{"compound": "Ca2MnBr6", "system": "Te replacing Br (next to 2 Ca and 1 Mn) in a sheet, 1-in-18 replacement", "method": "PBEsol+U", "net spin moment of the cell [μB]": 14, "largest spin moment on one atom [μB]": 4.623}
{"compound": "orthorhombic perovskite potassium niobium oxide", "system": "Si replacing O (6-fold site), 1-in-18 replacement", "method": "r2SCAN+rVV10", "net spin moment of the cell [μB]": 2}